DFT results

When Li3Pd (I4/mmm) (on the lattice of Li3In) is calculated with PW91, the electronic DOS in a window of about ±0.2 eV centered on the Fermi energy is 0.320 states/eV per atom and the mean carrier speed at the Fermi energy is 6.483 10⁵ m/s. We ran DFT-PBEsol on Ta$_{2}$Nb$_{2}$AsP$_{3}$ (Pmm2, orthorhombic) (uniaxial strain ∥ [100]: -1.2%) (remark: doubtful: the k-mesh, or the interpolation on it, may be too coarse) and found that its electronic DOS in a window of about ±0.2 eV centered on the Fermi energy is 0.119 states/eV per atom. When cubic Laves phase ZrMn$_{2}$ is calculated with PW91, the electronic DOS in a window of about ±0.2 eV centered on the Fermi energy is 1.015 states/eV per atom, the spin polarization around the Fermi energy is 41.05 % and the max. atomic spin moment m$_{s}$ is 0.858 Bohr magnetons. We ran DFT-PBEsol on NbTi$_{3}$C$_{2}$Si$_{2}$ (Pmm2, orthorhombic) ((010) in-plane biaxial strain of -0.5%) and found that its electronic DOS in a window of about ±0.2 eV centered on the Fermi energy is 0.644 states/eV per atom, its strain energy is 0.720 meV/atom and its avg. in-plane stress (+ = tension) is -1.622 GPa. We ran DFT-PBE on HfTiSi$_{2}$ (P2$_{1}$/m, monoclinic) (+2.25% shear deformation between [010] and [100]) and found that its electronic DOS in a window of about ±0.2 eV centered on the Fermi energy is 0.284 states/eV per atom, its strain energy is 2.146 meV/atom and its shearing stress (τ) is 1.870 GPa. When CoSnH$_{3}$ (Cmcm, orthorhombic) (uniaxial strain ∥ [001]: +1.5%) is calculated with PBE+D3(BJ), the electronic DOS in a window of about ±0.2 eV centered on the Fermi energy is 0.396 states/eV per atom, the strain energy is 0.524 meV/atom and the applied uniaxial stress (σ > 0 for tension) is 1.294 GPa. When Cu$_{4}$SbAs (P4mm, tetragonal) is calculated with PBE+D3(BJ), the electronic DOS in a window of about ±0.2 eV centered on the Fermi energy is 0.341 states/eV per atom. We ran DFT-PBEsol on W$_{4}$MnFeB$_{4}$ (P4/m, tetragonal) and found that its electronic DOS in a window of about ±0.2 eV centered on the Fermi energy is 0.444 states/eV per atom, its spin polarization around the Fermi energy is -16.16 % and its max. atomic spin moment m$_{s}$ is 1.667 Bohr magnetons. We ran DFT-r2SCAN on MnZnTe$_{2}$ (P-3m1, trigonal) (remark: not the ground state) and found that its electronic DOS in a window of about ±0.2 eV centered on the Fermi energy is 0.171 states/eV per atom, its mean carrier speed at the Fermi energy is 4.648 10⁵ m/s, its spin polarization around the Fermi energy is 40.99 % and its max. atomic spin moment m$_{s}$ is 4.306 Bohr magnetons. We ran LAK on SnPbSi (C2/m, monoclinic) (at the lattice parameters of SnGeSi) and found that its electronic DOS in a window of about ±0.2 eV centered on the Fermi energy is 0.511 states/eV per atom. When D022 tantalum trialuminide (I4/mmm, tetragonal) (uniaxial strain ∥ [110]: +1%) is calculated with DFT (LDA), the electronic DOS in a window of about ±0.2 eV centered on the Fermi energy is 0.148 states/eV per atom, the strain energy is 1.547 meV/atom and the applied uniaxial stress (σ > 0 for tension) is 3.120 GPa. We ran rev-vdW-DF2 on BaZrO2 (R3m) and found that its electronic DOS in a window of about ±0.2 eV centered on the Fermi energy is 0.301 states/eV per atom and its mean carrier speed at the Fermi energy is 1.940 10⁵ m/s. When TaMoS$_{2}$Se$_{2}$ (P3m1, trigonal) is calculated with PBE+D3(BJ), the electronic DOS in a window of about ±0.2 eV centered on the Fermi energy is 0.434 states/eV per atom. We ran DFT-PBEsol on BaBi2 (Cmcm) and found that its electronic DOS in a window of about ±0.2 eV centered on the Fermi energy is 0.400 states/eV per atom. When ZrPt$_{2}$NiSi$_{4}$ (Pm, monoclinic) (uniaxial strain ∥ [001]: +1.2%) is calculated with DFT-PBEsol, the electronic DOS in a window of about ±0.2 eV centered on the Fermi energy is 0.542 states/eV per atom, the strain energy is 0.612 meV/atom and the applied uniaxial stress (σ > 0 for tension) is 1.069 GPa. We ran AM05 on Fe2CoNi2 (I4mm) and found that its electronic DOS in a window of about ±0.2 eV centered on the Fermi energy is 0.967 states/eV per atom, its spin polarization around the Fermi energy is -51.69 % and its max. atomic spin moment m$_{s}$ is 2.425 Bohr magnetons. When Ni3Zn3Ge2 (Pm) (+1% biaxial strain in the (001) plane) is calculated with DFT (LDA), the electronic DOS in a window of about ±0.2 eV centered on the Fermi energy is 0.399 states/eV per atom. When Ga$_{3}$NSb$_{2}$ (I-4m2, tetragonal) is calculated with DFT-PBE, the electronic DOS in a window of about ±0.2 eV centered on the Fermi energy is 0.339 states/eV per atom. When Cu2NiAg (F-43m) (at 10 GPa) is calculated with DFT-PBEsol, the electronic DOS in a window of about ±0.2 eV centered on the Fermi energy is 0.417 states/eV per atom and the mean carrier speed at the Fermi energy is 6.261 10⁵ m/s. When Sc$_{3}$V$_{3}$Bi$_{2}$ (Amm2, orthorhombic) (at 2 GPa) is calculated with DFT-PBEsol (remark: doubtful), the electronic DOS in a window of about ±0.2 eV centered on the Fermi energy is 1.164 states/eV per atom. When TiVN2 (Pmm2) (-1% biaxial strain in the (010) plane) is calculated with DFT (LDA), the electronic DOS in a window of about ±0.2 eV centered on the Fermi energy is 0.732 states/eV per atom, the mean carrier speed at the Fermi energy is 2.306 10⁵ m/s, the strain energy is 4.488 meV/atom and the avg. in-plane stress (+ = tension) is -8.080 GPa. When BaCaPb2O6 (P4/mmm) is calculated with DFT-r2SCAN (remark: doubtful), the electronic DOS in a window of about ±0.2 eV centered on the Fermi energy is 0.070 states/eV per atom. When Sr2NbTiO6 (P4/mmm) is calculated with DFT-r2SCAN, the electronic DOS in a window of about ±0.2 eV centered on the Fermi energy is 0.200 states/eV per atom. When TaRu$_{2}$Al (P4/mmm, tetragonal) is calculated with DFT-r2SCAN, the electronic DOS in a window of about ±0.2 eV centered on the Fermi energy is 0.204 states/eV per atom and the mean carrier speed at the Fermi energy is 5.014 10⁵ m/s.